Simulation summary

With hybrid DFT (HSE06), we obtain for Cu1 In1 Pd1 Ta1 (F-43m) (remark: doubtful: it includes the strain energy of another functional's geometry) a formation energy of -0.15 eV/atom.
With r2SCAN+D3(BJ), we obtain for Ga2Te2ClBr (Cm) a formation energy of -0.77 eV/atom.
Calculations on Ca1 Ga2 S4 (I4/m) with mBEEF (remark: doubtful: it includes the strain energy of another functional's geometry) yield a formation energy of -1.19 eV/atom.
With DFT-PBEsol, we obtain for Cu2MgGeS2Se2 (C2) a formation energy of -0.55 eV/atom.
With RPA@r2SCAN, we obtain for Cu1 Ga1 Ni1 Ti1 (F-43m) a formation energy of -0.42 eV/atom.
Calculations on Mn1 Rh3 Sc2 (Cmmm) with MS-B86bl (remark: doubtful: it includes the strain energy of another functional's geometry) yield a formation energy of -0.80 eV/atom.
Calculations on Li2 Mo1 O4 (Fd-3m) with hybrid DFT (HSE06) yield a formation energy of -2.19 eV/atom. In experiments on Li2 Mo1 O4 (R-3), the formation enthalpy is -363.36 kcal/mol (298 K).
Calculations on KAg2AuS2 (C2/c) with MS-B86bl (remark: doubtful: it includes the strain energy of another functional's geometry) yield a formation energy of -0.41 eV/atom.